{"formula": "bare, unpassivated (001) surface of the monoclinic polymorph of ZrO2", "case": "surface Zr atom (bonded to 6 O, and to O of the adsorbate; 1.1 Å below the adsorbate-free surface's top heavy atom) beside reacted MeOH (split into CH3O (on Zr) and H (on O)), coverage 0.93 per nm²", "xc": "r²SCAN ΔSCF on r²SCAN+rVV10 geometries", "remark": "its lab check passed, but had no case like this; the surface is metastable, as it has a lower form; its calibration, in a metal, may not carry over; other products may be lower; less sure for a transition metal in a compound", "Zr 3d5/2 BE (vs. E_vac of the adsorbate-free surface, one-point calibration to experiment) [eV]": 187.58}